Simulation summary

compound	symmetry	case	functional	remark	result
PtNiAl2	I-4m2, #119	-	PBEsol	-	near-Fermi-level density of states (DOS, window half-width ≈ 0.2 eV) 0.238 states/eV per atom; average Fermi velocity 7.778 10⁵ m/s; structural energy difference relative to the Fm-3m form 46.31 meV/atom
CuFe2Se4	C2/m, #12	-	r2SCAN+rVV10	-	near-Fermi-level density of states (DOS, window half-width ≈ 0.2 eV) 0.606 states/eV per atom; spin polarization near E_F 22.58 %; maximum spin magnetic moment on a single atom 2.943 μ_B
InGa2AlP2N2	P2	-1% uniaxial strain along [010]	PBEsol	-	near-Fermi-level density of states (DOS, window half-width ≈ 0.2 eV) 0.074 states/eV per atom; E_strained − E_unstrained 0.428 meV/atom; uniaxial stress (tension positive) -0.849 GPa
UFe4Al	F-43m, #216	-	rVV10	doubtful	near-Fermi-level density of states (DOS, window half-width ≈ 0.2 eV) 1.877 states/eV per atom; spin polarization near E_F -59.27 %; maximum spin magnetic moment on a single atom 1.559 μ_B
Co2BiSbO6	R-3, #148	spin-unpolarized	BEEF-vdW	-	near-Fermi-level density of states (DOS, window half-width ≈ 0.2 eV) 0.692 states/eV per atom
W2Co3Ag3	Amm2, #38	at 5 gigapascals	MS1	-	near-Fermi-level density of states (DOS, window half-width ≈ 0.2 eV) 0.938 states/eV per atom
Fe6Si	R-3m, #166	-	OFR2	-	near-Fermi-level density of states (DOS, window half-width ≈ 0.2 eV) 0.800 states/eV per atom; spin polarization near E_F 6.78 %; maximum spin magnetic moment on a single atom 2.300 μ_B
TaNi2Si2	I4/mmm, #139	-	SCAN	-	near-Fermi-level density of states (DOS, window half-width ≈ 0.2 eV) 0.460 states/eV per atom
WTeO6	-	atomically thin sheet	PBEsol	-	near-Fermi-level density of states (DOS, window half-width ≈ 0.2 eV) 0.610 states/eV per atom
PdNb2Se6	C2/m, #12	+1.5% (100) biaxial strain	LDA	-	near-Fermi-level density of states (DOS, window half-width ≈ 0.2 eV) 0.563 states/eV per atom
Sc3Ir2Ag3	P-62m	-	PBEsol	-	near-Fermi-level density of states (DOS, window half-width ≈ 0.2 eV) 0.469 states/eV per atom; Hill-averaged shear modulus G_H 46.61 GPa; Young's modulus E in the Hill approximation 123.8 GPa; elastic stiffness coefficient c11 192.3 GPa; elastic stiffness coefficient c12 96.24 GPa; elastic stiffness coefficient c13 90.64 GPa
ordered Y2Co2In0.5Ga0.5	C2, #5	spin-unpolarized	PBEsol	-	near-Fermi-level density of states (DOS, window half-width ≈ 0.2 eV) 0.894 states/eV per atom; ΔE vs. the FM-initialized calculation 3.82 meV per Co atom
ordered Sn2.5Si0.5C2	R3m, #160	at 2 gigapascals	r2SCAN+rVV10	doubtful: the k-mesh, or the interpolation on it, may be too coarse	near-Fermi-level density of states (DOS, window half-width ≈ 0.2 eV) 0.345 states/eV per atom
Ni5Si	P-62m, #189	uniaxial strain ∥ [11-20]: +1.5%	PBEsol	-	near-Fermi-level density of states (DOS, window half-width ≈ 0.2 eV) 1.251 states/eV per atom; E_strained − E_unstrained 1.619 meV/atom; uniaxial stress (tension positive) 3.341 GPa
ScNi4Zn	F-43m	-	PBEsol+SOC	-	near-Fermi-level density of states (DOS, window half-width ≈ 0.2 eV) 0.629 states/eV per atom
ZrTiZnGa	I-4m2, #119	-3.6% (001) biaxial strain	LDA	-	near-Fermi-level density of states (DOS, window half-width ≈ 0.2 eV) 0.727 states/eV per atom; average Fermi velocity 4.069 10⁵ m/s; E_strained − E_unstrained 20.39 meV/atom; mean in-plane stress σ_∥ (positive = tensile) -6.097 GPa
VAu3	Pm-3m, #221	-	r2SCAN	-	near-Fermi-level density of states (DOS, window half-width ≈ 0.2 eV) 0.737 states/eV per atom; average Fermi velocity 3.340 10⁵ m/s; spin polarization near E_F 46.25 %
Sc2CuGa3	P3m1, #156	-	PBEsol	-	near-Fermi-level density of states (DOS, window half-width ≈ 0.2 eV) 0.254 states/eV per atom; Hill-averaged shear modulus G_H 68.31 GPa; Young's modulus E in the Hill approximation 165.6 GPa; elastic stiffness coefficient c11 196.1 GPa; elastic stiffness coefficient c12 73.40 GPa; elastic stiffness coefficient c13 47.39 GPa
Pb2HfNbSe6	P4/mmm, #123	-	PBEsol	-	near-Fermi-level density of states (DOS, window half-width ≈ 0.2 eV) 0.488 states/eV per atom
Ta3Al4	I4/mmm, #139	cell parameters taken from Mo3Al4	r2SCAN	-	near-Fermi-level density of states (DOS, window half-width ≈ 0.2 eV) 0.619 states/eV per atom
Cd3HgS3Se	P4/mmm	-	TM	-	near-Fermi-level density of states (DOS, window half-width ≈ 0.2 eV) 0.127 states/eV per atom
ZnP2	R3m	+0.5% biaxial strain in the (11-20) plane	HSE06	-	near-Fermi-level density of states (DOS, window half-width ≈ 0.2 eV) 0.270 states/eV per atom; average Fermi velocity 11.13 10⁵ m/s
Ga5N3Sb2	R3m, #160	-	r2SCAN	-	near-Fermi-level density of states (DOS, window half-width ≈ 0.2 eV) 0.217 states/eV per atom
FeMn5	P4/mmm	-	PBEsol	doubtful	near-Fermi-level density of states (DOS, window half-width ≈ 0.2 eV) 1.305 states/eV per atom; spin polarization near E_F -10.36 %; maximum spin magnetic moment on a single atom 1.233 μ_B